{"formula": "antiparallel 2L HfS2 at the AbC AcB → AbC BaC sliding midpoint", "case": "anions in capital letters, lowest plane first, gate-doped equally from both sides, carrier distribution at 300 K, atoms not allowed to move", "xc": "rev-vdW-DF2 with spin-orbit coupling", "remark": "not checked against measurements", "electronic free energy relative to AbC AcB stacking with 3×10¹³ holes per cm² [meV per unit cell]": 11.51, "electronic free energy relative to AbC AcB stacking with 1×10¹³ holes per cm² [meV per unit cell]": 11.73, "electronic free energy relative to AbC AcB stacking with 0.3×10¹³ holes per cm² [meV per unit cell]": 11.76, "electronic free energy relative to AbC AcB stacking with no carriers [meV per unit cell]": 11.76, "electronic free energy relative to AbC AcB stacking with 0.3×10¹³ electrons per cm² [meV per unit cell]": 11.77, "electronic free energy relative to AbC AcB stacking with 1×10¹³ electrons per cm² [meV per unit cell]": 11.76}